In-Ga-Zn oxide (amorphous, 10:1:1 metal atomic ratio), In atom (with a share of the trapped electrons; neighbours O at 2.16, 2.22, 2.31 and 2.41 Å; nearest metal In at 3.19 Å; 1.85 Å from the defect) at an O vacancy (charge 0; the missing O was bonded to 3 In; nearest metals In at 1.9 Å, In at 2.0 Å, In at 2.3 Å, In at 3.5 Å and In at 3.8 Å) by LAK on r²SCAN geometries (remark: such values missed their lab check, which had only other elements; a learned potential made the glass; it may ionize in a larger cell; the sign means little, as η is near 1) => quadrupole coupling constant C_Q of ¹¹⁵In -113 MHz, asymmetry parameter η of the electric field gradient tensor 0.96
In-Ga-Zn oxide (amorphous, 4:2:3 metal atomic ratio), In atom (bonded to 5 O; to 4 O without the defect; 2.53 Å from the defect) at interstitial H (charge +1; as a hydroxyl; nearest metals Zn at 2.4 Å, In at 2.5 Å, Zn at 2.6 Å, In at 2.7 Å and Ga at 3.0 Å) by LAK on r²SCAN geometries (remark: such values missed their lab check, which had only other elements; a learned potential made the glass) => quadrupole coupling constant C_Q of ¹¹⁵In 305 MHz
amorphous InGaZnO4, In atom (bonded to 5 O at 2.05 to 2.21 Å), defect-free, quenched sample 4 by HSE06 on r²SCAN geometries (remark: such values missed their lab check, which had only other elements; a learned potential made the glass) => quadrupole coupling constant C_Q of ¹¹⁵In 237 MHz
In-Ga-Zn oxide (amorphous, 2:2:1 metal atomic ratio), In atom (bonded to 5 O at 2.07 to 2.36 Å), pristine, quenched model 2 by r²SCAN with semicore states (remark: such values missed their lab check, which had only other elements; a learned potential made the glass) => quadrupole coupling constant C_Q of ¹¹⁵In 356 MHz
amorphous In-Ga oxide (In:Ga = 1:1), In atom (bonded to 6 O; to 5 O without the defect; 2.53 Å from the defect) at interstitial H (charge -1; as a hydroxyl; nearest metals In at 2.4 Å, Ga at 2.5 Å, In at 2.5 Å, In at 2.7 Å and Ga at 3.0 Å) by LAK on r²SCAN geometries (remark: such values missed their lab check, which had only other elements; a learned potential made the glass; metals trap two of the electrons, and in HSE06 such forms are almost never as stable as charge +1; includes a lasting rearrangement of the glass) => quadrupole coupling constant C_Q of ¹¹⁵In 150 MHz
a-In-Zn-O (cation ratio In:Zn = 1:3), In atom (bonded to 5 O at 2.07 to 2.18 Å), pristine, quenched model 4 by DFT (r2SCAN) (remark: such values missed their lab check, which had only other elements; a learned potential made the glass) => quadrupole coupling constant C_Q of ¹¹⁵In 284 MHz, asymmetry parameter η of the electric field gradient tensor 0.26
In-Ga-Zn oxide (amorphous, 5:1:3 metal atomic ratio), In atom (bonded to 5 O; 2.70 Å from the defect) at an O vacancy (charge 0; the missing O was bonded to 3 In and 1 Zn; nearest metals In at 1.7 Å, In at 1.9 Å, Zn at 2.2 Å, In at 2.7 Å and In at 3.5 Å) by DFT (r2SCAN) (remark: such values missed their lab check, which had only other elements; a learned potential made the glass) => quadrupole coupling constant C_Q of ¹¹⁵In 52 MHz, asymmetry parameter η of the electric field gradient tensor 0.48
In-Ga-Zn oxide (amorphous, 1:1:2 metal atomic ratio), In atom (with a share of the trapped electrons; neighbours O at 2.16, 2.18, 2.19 and 2.38 Å; nearest metal In at 2.86 Å; 2.07 Å from the defect) at an O vacancy holding one H (charge -1; as H on metal; the missing O was bonded to 1 In, 1 Ga and 2 Zn; nearest metals In at 1.7 Å, In at 2.1 Å, Zn at 2.2 Å, Ga at 2.7 Å and Zn at 3.2 Å) by LAK on r²SCAN geometries (remark: such values missed their lab check, which had only other elements; a learned potential made the glass; metals trap two of the electrons, and in HSE06 such forms are almost never as stable as charge +1; includes a lasting rearrangement of the glass) => quadrupole coupling constant C_Q of ¹¹⁵In -269 MHz, asymmetry parameter η of the electric field gradient tensor 0.68
In-Ga-Zn oxide (amorphous, 3:1:1 metal atomic ratio), In atom (neighbours O at 2.06, 2.17, 2.20 and 2.44 Å; H at 1.75 Å; nearest metal Zn at 3.07 Å; 1.75 Å from the defect) at an O vacancy holding two H (charge 0; as two H on metals; the missing O was bonded to 1 In and 3 Zn; nearest metals Zn at 1.9 Å, Zn at 2.1 Å, In at 2.1 Å, Zn at 2.8 Å and Zn at 3.3 Å) by LAK on r²SCAN geometries (remark: such values missed their lab check, which had only other elements; a learned potential made the glass) => quadrupole coupling constant C_Q of ¹¹⁵In -348 MHz, asymmetry parameter η of the electric field gradient tensor 0.30
amorphous In-Ga-Zn oxide (In:Ga:Zn = 3:1:2), In atom (bonded to 5 O; 2.68 Å from the defect) at an O vacancy holding one H (charge -1; as H on metal; the missing O was bonded to 3 In; nearest metals In at 1.5 Å, In at 2.2 Å, Ga at 2.5 Å, In at 2.7 Å and In at 3.5 Å) by LAK on r²SCAN geometries (remark: such values missed their lab check, which had only other elements; a learned potential made the glass; it may ionize in a larger cell; metals trap two of the electrons, and in HSE06 such forms are almost never as stable as charge +1; includes a lasting rearrangement of the glass) => quadrupole coupling constant C_Q of ¹¹⁵In -221 MHz
amorphous In-Ga-Zn oxide (In:Ga:Zn = 2:1:1), In atom (bonded to 4 O and 1 H; to 5 O without the defect; 1.93 Å from the defect) at interstitial H (charge -1; as H on metal; nearest metals In at 1.9 Å, In at 1.9 Å, In at 2.9 Å, Zn at 3.3 Å and Ga at 3.4 Å) by LAK on r²SCAN geometries (remark: such values missed their lab check, which had only other elements; a learned potential made the glass; usually not the lowest form at this charge) => quadrupole coupling constant C_Q of ¹¹⁵In 219 MHz
amorphous In-Ga oxide (In:Ga = 3:1), In atom (bonded to 6 O; 2.21 Å from the defect) at an O vacancy (charge +2; the missing O was bonded to 4 In and 1 Ga; nearest metals Ga at 2.2 Å, In at 2.2 Å, In at 2.4 Å, In at 2.5 Å and In at 2.6 Å) by LAK on r²SCAN geometries (remark: such values missed their lab check, which had only other elements; a learned potential made the glass; includes a lasting rearrangement of the glass) => quadrupole coupling constant C_Q of ¹¹⁵In -225 MHz